Simulation summary

| Compound | Symmetry | System | Method | Remark | Result |
|---|---|---|---|---|---|
| AgZnGaSe3 | Cm | (010) surface plane, 10.0 Å thick film | r²SCAN+SOC | doubtful: it includes the strain energy of another functional's geometry | E_surf 0.32 J/m^2 |
| Nb8V2Mo | - | (100)-oriented film, approximately 8 Å thick, indexed in the ordered unit cell, with Ti on the outermost V sites | mBEEF | - | density of electronic states g(E) within roughly 0.2 eV on either side of the Fermi level 1.216 states/eV per atom |
| KNa2P | Fm-3m | (110) surface plane, 7.6 Å thick film | GGA-PBEsol | - | IP 3.10 eV |
| PdSnS | Pca2_1 | - | GGA-PBEsol | doubtful: the gap is so narrow that the bands may be crossed or inverted | calculated lowest direct band-gap energy E_dir 0.197 eV |
| LaFeSnN | P4/nmm | - | SOGGA | - | density of electronic states g(E) within roughly 0.4 eV on either side of the Fermi level 0.443 states/eV per atom; spin polarization near EF -19.75 %; maximum local spin moment 2.212 μ_B |
| alpha-BiI | C2/m | - | r²SCAN+D3(BJ) | - | lattice constant a 14.69 Å; b 4.377 Å; c-axis lattice parameter 20.28 Å; lattice parameter β (conventional cell) 93.31 degrees |
| NiGe4 | P4/nbm | - | N12 | doubtful | density of electronic states g(E) within roughly 0.2 eV on either side of the Fermi level 0.366 states/eV per atom |
| Sc3CoCu2 | Cmmm | (010) surface plane, 13.4 Å thick film | HSE12s | - | calculated energy band gap 0.00 eV |
| ZrTi2Nb6 | C2/m | - | GGA-PBEsol | - | elastic Debye temperature θD 234.7 K |
| Au4Ag3 | Immm | - | GGA-PBEsol | - | compression modulus 151 GPa |
| KBaSb | F-43m | (110) surface plane, 8.6 Å thick film | HSE | - | calculated energy band gap 1.07 eV |
| Hf2WSi2 | P4/mbm | (101) surface plane, 13.0 Å thick film | HSE | doubtful: it includes the strain energy of another functional's geometry | E_surf 2.74 J/m^2 |